Calculated properties

## BaAgSi in Immm
r2SCAN meta-GGA results
volume: 28.1 Å³/atom

## tetragonal TiRh4Zn2In in P4/mmm
r2SCAN meta-GGA results
volume: 14.3 Å³/atom

## cubic LaMnAl3 in Pm-3m
r2SCAN meta-GGA results
volume: 20.2 Å³/atom

## monoclinic Cs2RbTiCl6 in C2/m
r²SCAN+U+rVV10 results
volume: 32.4 Å³/atom